First-principles data

## rhombohedral InBP$_2$ in R3m, #160, at the lattice parameters of GaBP$_2$
MACE-MPA-0 (machine-learned potential) results
lowest zone-center optical phonon frequency (negative if imaginary): 29.67 cm⁻¹

## trigonal Ga$_4$TeSe$_3$ in P3m1, #156, ε = +2.4% along [11$\bar{2}$0], all other strain components zero
PBE+D3(BJ) results
lowest zone-center optical phonon frequency (negative if imaginary): 17.24 cm⁻¹

## rorisite (CaFCl) in P4/nmm, #129, external pressure of 10 GPa
DFT-PBEsol results
lowest zone-center optical phonon frequency (negative if imaginary): 166.6 cm⁻¹
mean clamped-ion dielectric constant: 3.329
n$_∞$ (orientational average): 1.825
signed birefringence (n$_ε$ − n$_ω$): -0.034
lab value: CaFCl (rorisite, P4/nmm) at ambient pressure: refractive index = 1.668 (at 589 nm, in the basal plane)

## monoclinic AgCuGeS$_3$ in Cm, #8
SevenNet-l3i5 (machine-learned potential) results
lowest zone-center optical phonon frequency (negative if imaginary): 45.99 cm⁻¹